First-principles data

TiIrRhGa in I-4m2 was studied in SOGGA, where its DOS within ~0.2 eV of EF equals 0.263 states/eV per atom and its Fermi velocity averaged over the Fermi surface equals 6.785 10⁵ m/s.
Within rVV10, YZnSi in I41md (at the lattice parameters of LaZnSi) is found to have a computed band gap Eg of 0.00 eV.
InAlSe2Te in Cm (+1.6% biaxial strain in the (001) plane) was studied in rVV10, where its DOS within ~0.2 eV of EF equals 0.101 states/eV per atom, its total energy per atom referenced to zero strain equals 3.977 meV/atom and its mean in-plane normal stress in the tension-positive convention equals 1.460 GPa.
Within vdW-DF, HfRuBr6 in P-31m is found to have a computed band gap Eg of 1.37 eV.
Within HSE06+D3(BJ), W3MoS7O in Pm is found to have a mean atomic volume of 16.2 Å³ per atom.
RuRh3Al4 in P4/mmm was studied in OFR2, where its mean atomic volume equals 13.1 Å³ per atom.
Within PET-MAD-S 1.6 (machine-learned potential), TaTi2AlB in P4/mmm is found to have a mean atomic volume of 15.5 Å³ per atom.
Within vdW-DF-cx, NbVN in P31m (remark: doubtful: it includes the strain energy of another functional's geometry) is found to have a formation energy per atom of -1.19 eV/atom.